Calculated properties

Calculations on Ca2IrZnC (P4/mmm) (at 5 GPa) with DFT-r2SCAN yield an a of 4.959 Å, a lattice parameter c of 3.817 Å, a D_calc of 6.186 g/cm3, an average distance from each atom to its closest neighbor of 2.381 Å, a minimum first-shell coordination distance d_min of Ir of 1.909 Å and a largest Ir–ligand distance in the first coordination shell of 1.909 Å.
Calculations on OsFeNi4 (Pmmm) with DFT-r2SCAN yield a net magnetic moment μ of 0.77 μB/atom.
With Stillinger-Weber (force field), we obtain for Cd3Hg5S4Se4 (P3m1) an elastic stiffness constant C44 of 23.18 GPa, a Poisson's ratio (Hill) of 0.307, a longitudinal acoustic velocity (polycrystalline average) of 3.655 km s⁻¹, a polycrystalline transverse sound velocity of 1.928 km s⁻¹ and an elastic Debye temperature θD of 215.4 K.
Calculations on Pb5H10N2Te2 (C2/c) (at 6 GPa) with TPSSh yield a computed VBM–CBM gap of 1.43 eV.